Compound & Space group & System & Functional & Remark & Result & lab value \\
\hline
CuAl$_{3}$ & P$\bar{3}$m1 & - & PET-OMat-S (machine-learned potential) & - & volume 15 Å³/atom & - \\
B$_{2}$NP & P3m1 & (10$\bar{1}$0) biaxial strain, ε$_{∥}$ = +3%, ε$_{⊥}$ = 0 & PET-OMAD-S (machine-learned potential) & - & lowest optical phonon at the zone centre (negative if imaginary) 265.0 cm⁻¹ & - \\
B$_{4}$P$_{3}$Sb & Amm2 & - & GFN1-xTB (tight binding) & - & volume 13 Å³/atom & - \\
β-cristobalite silicon dioxide & I$\bar{4}$2d & -2% [110] uniaxial strain & r2SCAN & - & lattice constant a 4.904 Å; lattice constant c 7.358 Å; density 2.256 g/cm³; mean distance to the nearest neighbour 1.613 Å; shortest distance from Si to its first shell of neighbours 1.613 Å; longest distance from Si to its first shell of neighbours 1.613 Å & unstrained SiO2 (phase not stated): density = 2.65 g/cm³ (crystalline); unstrained SiO2 (β-cristobalite, I-42d): a = 5.07, c = 7.17 Å \\
Zn$_{3}$SSe$_{2}$ & P3m1 & - & PBEsol & - & calculated band gap 1.3 eV & - \\
Mo6IrAl & Pm-3 & - & r²SCAN+SOC & - & calculated band gap 0.0 eV & - \\
Zr$_{2}$NbSi$_{2}$ & P4/mbm & - & r2SCAN & - & density of states within about 0.2 eV of the Fermi level 0.388 states/eV per atom & - \\
PrIrPt & Imma & -1% [100] uniaxial strain & PBEsol & - & net moment 0.7 μB/atom & - \\
VMoN & Imma & lattice fixed to that of TiMoN & r²SCAN+SOC & - & calculated band gap 0.0 eV & - \\
Ga2Al3PBi4 & R3m & on the lattice of Ga2Al3PSb4 & r2SCAN & without LO-TO splitting & top optical phonon 441 cm-1 & - \\
NiSnP & F$\bar{4}$3m & - & PBEsol & - & volume 17 Å³/atom & - \\
La4Al4SeS & C2/m & - & rev-vdW-DF2 & - & density of states within about 0.2 eV of the Fermi level 0.425 states/eV per atom & - \\